crystal  space group  functional  formation energy per atom [eV atom⁻¹]
RePt6Zn  P4/mmm  GGA-PBEsol  -0.20